When the gas-phase dissociative ionization e⁻ + RuCpCl(CO)2 → RuCpCl(CO)⁺ + CO + 2 e⁻ is calculated with r²SCAN-D4//ωB97X-D3(BJ) (remark: not checked against measurements), the thermodynamic threshold energy at 0 K is 9.60 eV.
When polar orthorhombic (Pca21) HfO2 with La on 12.5% of the cation sites and Mo on 6.25% of the cation sites (cell relaxed to zero stress, single Hf26La4Mo2O64 SQS, all units switched together through Pbcm, oxygen penetrating the cation planes) is calculated with HSE06 on r²SCAN+rVV10 geometries (remark: not checked against measurements), the transition-state energy for polarization switching, relative to the initial polar state is 193.2 meV per formula unit.
We ran r²SCAN+rVV10 on a C atom (in C5H9N2, which has no bond to the surface; bonded to H, C and N; one of 2 alike) of reacted 1,3-dimethylimidazol-2-ylidene (turned into C5H9N2 (with H from the slab, with no bond to the surface)) on (100)-oriented Si0.5Ge0.5 in the 2×1 dimer reconstruction with one chemisorbed H at every dimer atom (adsorbed at a surface density of 0.82 × 10¹⁴ per cm²) (remark: one random arrangement of the alloy; other products may be lower) and found that its bonded C–H distance is 1.08 Å, its bond length d(C-C) is 1.35 Å, its bonded C–N distance is 1.39 Å and its height h above the top non-H atom of the adsorbate-free slab is 3.0 Å.
We ran optB88-vdW//PBE0-D3(BJ) on the gas-phase reaction Si3H8 → SiH3SiSiH3 + H2 (remark: the same calculation in ωB97M-V missed its lab check on main-group barriers; the saddle lies below the separated products) and found that its ΔH‡(298 K), single step is 186.5 kJ/mol.
When the gas-phase dissociative ionization e⁻ + Co(allyl)(CO) → Co(allyl)⁺ + CO + 2 e⁻ is calculated with CCSD(T)//ωB97X-D3(BJ) (remark: not checked against measurements), the thermodynamic threshold energy at 0 K is 8.57 eV.
When a free-standing (101) film of 8 cation layers cut from polar orthorhombic (Pca21) HfO2 (polar axis c, 1×2 cell, with 3 × (F⁻ added on the positive face and O replaced by F on the negative face) per 73 Å² cell) is calculated with r²SCAN+rVV10 (remark: not checked against measurements), the interlayer spacing between cation layers 1 and 2 (numbered from the positively polarized surface) is 1.654 Å, the interlayer spacing between cation layers 2 and 3 (numbered from the positively polarized surface) is 1.851 Å, the interlayer spacing between cation layers 3 and 4 (numbered from the positively polarized surface) is 1.745 Å, the interlayer spacing between cation layers 4 and 5 (numbered from the positively polarized surface) is 1.845 Å, the interlayer spacing between cation layers 5 and 6 (numbered from the positively polarized surface) is 1.783 Å and the interlayer spacing between cation layers 6 and 7 (numbered from the positively polarized surface) is 1.848 Å.
We ran r²SCAN-D4//ωB97X-D3(BJ) on gaseous Ag(dmae) (name: (2-dimethylaminoethoxo)silver) (remark: not checked against measurements) and found that its vertical IE is 7.18 eV, its ionization energy (adiabatic) is 7.12 eV, its VEA is 0.75 eV, its AEA (anion rearranges) is 1.06 eV and its anion vertical detachment energy (after anion rearrangement) is 1.54 eV.
We ran optB88-vdW//rev-vdW-DF2 on the reaction MoOBr4* → MoOBr3* + Br* on Si-terminated hexagonal MoSi2(10-11) (remark: the same calculation in rev-vdW-DF2 missed its lab check; the surface itself rearranges) and found that its reaction barrier measured from the adsorbed reactant is 0.07 eV and its TS energy vs. gas-phase reactant is -3.39 eV.
When the gas-phase ion-pair formation e⁻ + Mo(O)EtCl → Mo(O)Et⁺ (rearranged) + Cl⁻ + e⁻ is calculated with r²SCAN-D4//ωB97X-D3(BJ) (remark: not checked against measurements; a ground state's spin is unsure), the thermodynamic threshold energy at 0 K is 8.33 eV.
We ran r²SCAN ΔSCF on r²SCAN+rVV10 geometries on a C atom (in C8H24N4Ta; bonded to 3 H and N, and to W of the surface) of reacted Ta(NMe2)5 (split into C8H24N4Ta (on W) and C2H6N (on W)) on bare W(110) (coverage 0.88 per nm²) (remark: its lab check passed, but had no case like this; other products may be lower) and found that its binding energy of the C 1s photoemission line (zero at the Fermi level, calibrated using one measured line) is 285.40 eV.
When H-atom loss on electron ionization of gaseous AlH(NCO) (products: Al(NCO)⁺ + H + 2 e⁻) is calculated with PBE0-D3(BJ)//ωB97X-D3(BJ) (remark: not checked against measurements), the thermodynamic threshold energy at 0 K is 10.63 eV.
We ran PBEsol on interstitial Cl atom at a prismatic edge dislocation with b = 1/3⟨11-20⟩ in ruthenium (space group P63/mmc, hexagonal) (1/3⟨11-20⟩(1-100) slip system, line direction ξ = [0001], 1 defect per 8.5 Å of line length) and found that its bulk value of the shortest Cl bond length is 2.09 Å and its net charge on the chlorine atom from Löwdin population analysis, in the bulk is 0.61 e.
When the reaction H(g) + Cl* → HCl(g) (abstraction by a radical) at a surface Si atom on Si(001)-(2×1)-Cl surface with the in-plane lattice strained +3.0% from its unstrained value (in-plane supercell area 2.51 nm²) is calculated with RPBE//r²SCAN+rVV10 (remark: not checked against measurements), the adsorption energy of the reactant before it reacts (negative values mean binding) is 0.07 eV, the reaction energy after desorption of the gaseous product, relative to the separated reactants is -0.70 eV, the pre-desorption reaction energy, from separated reactants to adsorbed products is -0.66 eV and the energy cost of desorbing the gaseous product from the surface is -0.04 eV.
When Cl_i diffusion in nickel (space group Fm-3m, cubic) (ferromagnetic, highest transition state on the 3D diffusion path, Cl with 4 Ni neighbors) is calculated with RPBE (remark: rough, from a coarse k-mesh), the relaxation volume ΔV_rel is 23.5 Å³.
We ran r²SCAN+rVV10 on the ligand transfer F* + BCl3 → Cl* + BFCl2, which hands Cl to a top Al atom (originally bonded to 6 F; already with 2 Cl in place of as many F) on α-AlF3(01-12), six-coordinated site (1.92 nm² slab cell) (remark: this method missed its lab check on barriers; a higher saddle may lie on the way; the barrier may be largely the molecule's release from another site; the product has a lower form) and found that its overall activation energy with desorption included, taken as the largest climb from any state to a later one is 3.37 eV.
When an N atom (bonded to H, C and N) of intact adsorbed benzotriazole on bare Ir(111) (coverage 0.98 per nm²) is calculated with r²SCAN ΔSCF on r²SCAN+rVV10 geometries (remark: its lab check passed, but had no case like this), the binding energy of the N 1s photoemission line (zero at the Fermi level, calibrated using one measured line) is 399.56 eV.
When a Zn atom (bonded to 4 O; 3.59 Å from the defect) at interstitial H (charge -1; as a hydroxyl; nearest metals Zn at 2.2 Å, Zn at 2.3 Å, Ga at 2.4 Å, In at 2.7 Å and In at 3.0 Å) in amorphous form of InGaZnO4 is calculated with r2SCAN (remark: such values missed their lab check; a learned potential made the glass; it may ionize in a larger cell; metals trap two of the electrons, and in HSE06 such forms are almost never as stable as charge +1; includes a lasting rearrangement of the glass), the ⁶⁷Zn quadrupole coupling C_Q (eQV_zz/h) is -26.0 MHz and the asymmetry ηQ of the quadrupole coupling tensor is 0.70.
When Hf on Zn's site in Zn2SnO4 (space group P4122) (on the 4a site with 6 O neighbours at a mean 2.13 Å, with the pure elements as reservoirs) is calculated with rev-vdW-DF2 with HSE06 band edges (remark: not checked against measurements), the defect formation enthalpy with the Fermi energy at midgap is -6.16 eV and the equilibrium charge state for a mid-gap Fermi level is 2 e.
When an antiparallel bilayer of HfS2 with its upper layer shifted 5/12 of the cell's long diagonal from AbC CbA stacking (under a vertical pressure of 1 GPa, sites lettered from the bottom, anions in capitals, AbC AcB is at 1/3) is calculated with r²SCAN+rVV10 (remark: not checked against measurements), the stacking energy (enthalpy) referenced to AbC AcB is 9.75 meV per unit cell, the vdW gap d_vdW (atomic plane to atomic plane) is 3.000 Å and the electrostatic potential offset between vacuum plateaus (top minus bottom) is 25.8 mV.
We ran HSE06-D3(BJ)//r²SCAN+rVV10 on the ligand transfer F* + NbCl5 → Cl* + NbFCl4, which hands Cl to a top Al atom (originally bonded to 3 O and 3 F) on F-terminated α-Al2O3(0001) (15.3 F/nm²) (1.37 nm² slab cell) (remark: not checked against measurements; a surface atom is also pulled from its site; the product has a lower form) and found that its ΔEr from isolated reactants to desorbed products is 2.56 eV.
When interstitial O at the coincidence interface of NiAl(110) with two sheets of graphene (most stable site, one solute atom per 1.04 nm², matched at 9:20 surface cells, rotated by 30°, graphene strained by 0.8% and -1.2%) is calculated with r²SCAN+rVV10 (remark: an idealized interface, with no sites tried inside the graphene), the r_min(O–Al) measured from the solute is 1.80 Å, the r_min(O–Ni) measured from the solute is 1.95 Å, the Q_Bader(O solute) is -1.58 e and the V_Voronoi of the O solute is 13.1 Å³.
We ran r²SCAN on r²SCAN+rVV10 geometries on the reaction Si-C + NH3 → Si-NH2 + H-C of one molecule with one Si-C bond in amorphous hydrogenated silicon carbide (a-SiC:H) containing 42 at.% hydrogen (Si40C44H60 model) (single site chosen for low TS energy, bond length: 1.92 Å, attacked Si coordination: 1 H + 3 C, leaving C coordination: 4 Si, angles to the bond at that C: 82°, 110°, 130°) (remark: the same calculation in r2SCAN+rVV10 missed its lab check on reaction energies; the glass is a bond-switching model; the molecule falls apart with no barrier) and found that its reaction energy ΔE referenced to the isolated molecule and the bare glass, negative if favorable is -0.23 eV.
When Si at the Σ13 symmetric tilt grain boundary of bcc Mo with boundary plane (510) and tilt axis [001] (A = 0.76 nm² per solute) is calculated with PBEsol (remark: only its sign in r2SCAN was checked against measurements), the Rice-Wang ΔW_sep per solute, most favorable free-surface site on either side of the fracture (< 0 embrittling) is -0.73 eV.
When wurtzite GaN with Y on 8.33% of the cation sites ((0001) film at +2% biaxial strain, one quasi-random Ga44Y4N48 cell, single domain) is calculated with r²SCAN+rVV10 (remark: not checked against measurements), the piezoelectric coefficient e33 is 1.41 C m⁻², the piezoelectric coefficient e31 is -0.33 C m⁻², the piezoelectric coefficient e15 is -0.20 C m⁻² and the clamped-film piezoelectric coefficient e31,f is -0.79 C m⁻².
We ran DD-RSH-CAM on a substitutional H impurity at the O site (H_O) in cubic scandium oxide (space group Ia-3, cubic) (remark: this method missed its lab check) and found that its upper limit of the stable charge-state range is 1 e and its minimum stable charge state is -1 e.
We ran r²SCAN on r²SCAN+rVV10 geometries on one CO molecule in hydrogenated amorphous silicon carbonitride (SiCN:H) with 39% H (modelled as Si36N22C28H54) (at one cell's bottleneck, centred 2.1 Å from the nearest atom of the undisturbed glass, closest contact O to H 2.32 Å) (remark: not checked against measurements; the glass is a bond-switching model; for the intact gas, which may also react with the glass) and found that its gas permeation barrier, taken as the maximum insertion energy along the easiest path through the glass with respect to the free gas is 0.28 eV and its overall diffusion barrier along the optimal minimum-energy path (MEP) through the glass, referenced to the lowest-energy site is 0.36 eV.
We ran r²SCAN-D4//ωB97X-D3(BJ) on the process AsF2(g) + e⁻ → AsF(g) + F⁺(g) + 2e⁻ (remark: not checked against measurements) and found that its thermodynamic threshold energy at 0 K is 22.12 eV.
When Ce-doped o-HfO2 (Pca2₁) at 12.5% cation substitution with clustered dopants (stress-free Hf28Ce4O64 cell, monodomain, 1 = long axis, 3 = polarization direction with fluorite as the nonpolar reference) is calculated with PBEsol (remark: not checked against measurements), the piezoelectric coefficient e33 is -1.46 C m⁻², the piezoelectric coefficient e31 is -1.39 C m⁻², the piezoelectric coefficient e32 is -1.36 C m⁻², the piezoelectric coefficient e15 is -0.15 C m⁻² and the piezoelectric coefficient e24 is 0.66 C m⁻².
When model 2 of the a-SiO2/a-InGaZnO4 interface with a nearby oxygen vacancy (d = 0.4 Å from interface 1 into a-SiO2, first shell 2 In / 1 Si) is calculated with HSE06 (remark: one site in one model; a metastable level; includes a wider rearrangement of the stack; this method missed its lab check; includes rebonding), the ΔQ = (Σ mi ΔR_i²)^½ between charge states +2 and +1 is 7.8 amu^½ Å.
When the gas-phase dissociative electron attachment e⁻ + AlCl(OMe) → AlCl⁻ + OCH3 is calculated with ωB97M-V//ωB97X-D3(BJ) (remark: not checked against measurements), the thermodynamic threshold energy at 0 K is 2.57 eV.
We ran r2SCAN on a substitutional Mo impurity at the Ti site (Mo_Ti) in cubic perovskite strontium titanate and found that its Q_Bader(Mo), q = +2 is 2.88 e, its Q_Bader(Mo), q = 0 is 2.40 e and its Q_Bader(Mo), q = -1 is 2.18 e.
We ran PBEsol on V_NiV_Si in nickel monosilicide (space group Pnma, orthorhombic) (remark: the same calculation in r2SCAN missed its lab check on diffusion in compounds) and found that its migration barrier along the a axis is 1.02 eV, its activation energy for diffusion along a (formation + migration), stoichiometric crystal at 300 °C is 3.60 eV, its migration barrier along b is 0.77 eV and its total diffusion barrier along the b axis including defect formation, at stoichiometry and 300 °C is 3.35 eV.